First-principles data

amorphous 42.5HfO2·32.4ZrO2·11.7La2O3·13.4MgO | r2SCAN+rVV10 (remark: a learned potential made the glass) | mean Born charge (Hf): 4.88 e | mean Born charge (La): 4.23 e | mean Born charge (Mg): 2.17 e | mean Born charge (O): -2.50 e | mean Born charge (Zr): 4.97 e
amorphous 57.3ZrO2·38.5SiO2·4.2La2O3 | r2SCAN+rVV10 (remark: a learned potential made the glass) | density: 4.45 g/cm³
amorphous Ti77Ta13Bi5Ga5 oxide | r2SCAN+rVV10 (remark: a learned potential made the glass) | density: 4.928 g/cm³ | Young's modulus: 110.027 GPa | mean coordination of the cations: 5.595 | mean bond length: 1.961 Å | formation energy: -3.116 eV/atom
a-B15C85 (ρ = 3.274 g/cm³) | r2SCAN+rVV10 (remark: a learned potential made the glass; the glass is under strong stress) | pressure: 25.4 GPa
a-Si0.95B0.05O0.282N1.129 | r2SCAN+rVV10 (remark: a learned potential made the glass) | harmonic heat capacity (100 K): 0.169 J/(g K) | harmonic heat capacity (150 K): 0.321 J/(g K) | harmonic heat capacity (200 K): 0.463 J/(g K) | harmonic heat capacity (250 K): 0.588 J/(g K) | harmonic heat capacity (300 K): 0.695 J/(g K) | harmonic heat capacity (400 K): 0.857 J/(g K)
a-Hf0.58Al0.42O0.99N0.533 | r2SCAN+rVV10 (remark: a learned potential made the glass) | electronic dielectric constant: 4.64 | static dielectric constant: 18.2
amorphous In31Sn27Ga23Zn19 oxide | r2SCAN+rVV10 (remark: a learned potential made the glass; this method failed its lab check; its conductivities tend to be low) | Allen-Feldman thermal conductivity (100 K): 0.451 W/(m K) | Allen-Feldman thermal conductivity (150 K): 0.594 W/(m K) | Allen-Feldman thermal conductivity (200 K): 0.692 W/(m K) | Allen-Feldman thermal conductivity (250 K): 0.759 W/(m K) | Allen-Feldman thermal conductivity (400 K): 0.864 W/(m K) | Allen-Feldman thermal conductivity (500 K): 0.895 W/(m K)
amorphous Al64Ti16Hf13La7 oxide | r2SCAN with HSE06's shift (remark: a learned potential made the glass) | theoretical Tauc gap: 4.432 eV | refractive index at 633 nm: 1.909
amorphous Ti89Si11 oxide | r2SCAN+rVV10 (remark: a learned potential made the glass) | harmonic heat capacity (500 K): 0.833 J/(g K) | harmonic heat capacity (600 K): 0.868 J/(g K)
Ca63Ni24Ta13 amorphous alloy | DFT-r2SCAN (remark: a learned potential made the glass) | density: 3.362 g/cm³ | mean coordination: 11.964 | mean bond length: 3.445 Å | formation energy: 0.060 eV/atom
amorphous In87Zn13 oxide | r2SCAN+rVV10 (remark: a learned potential made the glass; this method failed its lab check; its conductivities tend to be low) | Allen-Feldman thermal conductivity (100 K): 0.458 W/(m K) | Allen-Feldman thermal conductivity (150 K): 0.600 W/(m K) | Allen-Feldman thermal conductivity (200 K): 0.697 W/(m K) | Allen-Feldman thermal conductivity (250 K): 0.762 W/(m K) | Allen-Feldman thermal conductivity (400 K): 0.859 W/(m K) | Allen-Feldman thermal conductivity (500 K): 0.887 W/(m K)
a-Si65H35 (ρ = 1.953 g/cm³) | r2SCAN+rVV10 (remark: a learned potential made the glass; the alloy has partly unmixed) | Cahill-Pohl minimum thermal conductivity at 300 K: 1.0 W/(m K) | Cahill-Pohl minimum thermal conductivity at high temperature: 1.2 W/(m K) | longitudinal speed of sound: 6.37 km/s | transverse speed of sound: 3.60 km/s
a-As33Se67 | r2SCAN+rVV10 (remark: a learned potential made the glass; this method failed its lab check; its conductivities tend to be low) | Allen-Feldman thermal conductivity (100 K): 0.138 W/(m K) | Allen-Feldman thermal conductivity (150 K): 0.147 W/(m K) | Allen-Feldman thermal conductivity (200 K): 0.151 W/(m K) | Allen-Feldman thermal conductivity (250 K): 0.153 W/(m K) | Allen-Feldman thermal conductivity (400 K): 0.155 W/(m K) | Allen-Feldman thermal conductivity (500 K): 0.155 W/(m K)
amorphous 68.6SnO2·18.3In2O3·13GeO2 | r2SCAN+rVV10 (remark: a learned potential made the glass) | harmonic heat capacity (100 K): 0.161 J/(g K) | harmonic heat capacity (150 K): 0.238 J/(g K) | harmonic heat capacity (200 K): 0.299 J/(g K) | harmonic heat capacity (250 K): 0.344 J/(g K) | harmonic heat capacity (300 K): 0.378 J/(g K) | harmonic heat capacity (400 K): 0.421 J/(g K)
a-Ga10Si28Se62 | r2SCAN+rVV10 (remark: a learned potential made the glass; this method failed its lab check; its conductivities tend to be low) | Allen-Feldman thermal conductivity at 300 K: 0.174 W/(m K) | thermal diffusivity at 300 K: 0.137 mm²/s
amorphous 71SiO2·29BaO | r2SCAN+rVV10 (remark: a learned potential made the glass) | harmonic heat capacity (500 K): 0.634 J/(g K) | harmonic heat capacity (600 K): 0.669 J/(g K)
amorphous 39.7Al2O3·47.3SiO2·13B2O3 | DFT-r2SCAN (remark: a learned potential made the glass) | static dielectric constant: 5.940
amorphous Si78La22 oxynitride with 16% N | r2SCAN+rVV10 (remark: a learned potential made the glass; this method failed its lab check; its conductivities tend to be low) | Allen-Feldman thermal conductivity at 300 K: 0.732 W/(m K) | thermal diffusivity at 300 K: 0.386 mm²/s
amorphous 82.4SiO2·17.6K2O | r2SCAN+rVV10 (remark: a learned potential made the glass; the cells have voids) | Cahill-Pohl minimum thermal conductivity at 300 K: 0.80 W/(m K) | Cahill-Pohl minimum thermal conductivity at high temperature: 0.87 W/(m K) | longitudinal speed of sound: 4.56 km/s | transverse speed of sound: 2.72 km/s
amorphous Al50B50 oxide | DFT-r2SCAN (remark: a learned potential made the glass) | static dielectric constant: 6.185
a-Si5B20C75 (ρ = 2.945 g/cm³) | r2SCAN+rVV10 (remark: a learned potential made the glass) | Cahill-Pohl minimum thermal conductivity at 300 K: 1.9 W/(m K) | Cahill-Pohl minimum thermal conductivity at high temperature: 4.6 W/(m K) | longitudinal speed of sound: 14.0 km/s | transverse speed of sound: 8.41 km/s
amorphous W64Si36 | DFT-r2SCAN (remark: a learned potential made the glass) | density: 14.131 g/cm³ | mean coordination: 12.24 | mean bond length: 2.786 Å | formation energy: 0.130 eV/atom
amorphous 70.9Al2O3·10.9La2O3·18.2SrO | r2SCAN+rVV10 (remark: a learned potential made the glass) | density: 3.79 g/cm³
a-Ge19Sb32Se49 | r2SCAN+rVV10 (remark: a learned potential made the glass) | density: 5.135 g/cm³ | Young's modulus: 24.208 GPa | mean coordination: 2.773 | mean bond length: 2.596 Å | formation energy: -0.118 eV/atom